Calculated properties

AgPt₄Ca₂Sb₃ (P4̄m2) was studied in HSE06 (remark: doubtful: it includes the strain energy of another functional's geometry), where its formation enthalpy equals -0.77 eV per atom.